Calculated properties

Within r²SCAN, Zn2MnCdBaAs2O2 (I4mm, tetragonal) (using the BaSrMnZn2As2O2 cell parameters) is found to have a ⟨d_NN⟩ of 2.440 angstrom and a mean distance between the cadmium site and the 4 closest atoms of 2.615 angstrom.
NaInS (R-3m, rhombohedral) (using the InCuS cell parameters) was studied in r²SCAN, where its ⟨d_NN⟩ equals 2.426 angstrom and its mean distance between the sodium site and the 2 closest atoms equals 2.379 angstrom.